Within r²SCAN on r²SCAN+rVV10 geometries, an F atom (in F4Ta; bonded to Ta, and to Hf of the surface; F-Ta 2.13 Å, F-surface Hf 2.08 Å) of reacted TaF5 (split into F4Ta (on Hf and O) and F (on Hf)) on clean (-111)-oriented monoclinic HfO2 surface (surface coverage 0.76 nm⁻²) (remark: other products may be lower) is found to have a Bader charge of F (ground state) of -0.71 e, a Bader charge of F (with the core hole, counting its charge) of 0.01 e and an adsorbate's gain of Bader electrons with the core hole (which overstates the charge transfer) of 0.25.
Within r²SCAN, the bound F–vacancy pair, with the vacancy on the Ta site, in TaB2 (tantalum diboride) (space group P6/mmm) (F coordinated to 1 B, host B in off-lattice positions) (remark: the real crystal is probably full of vacancies, unlike this ideal one) is found to have a Bader charge of F of -0.94 e and a Bader volume of F of 8.2 Å³.
An F atom (bonded to 3 La of the surface; F-surface La 2.45 to 2.60 Å; one of 2 alike) of reacted NF3 (split into NO (with O from the slab, on La and O) and 3 × F (on La)) on adsorbate-free hexagonal La2O3(0001) (surface coverage 0.83 nm⁻²) was studied in r²SCAN on r²SCAN+rVV10 geometries (remark: other products may be lower), where its Bader charge of F (ground state) equals -0.82 e and its range of the initial-state F 1s shifts over the like atoms (highest less lowest) equals 0.07 eV.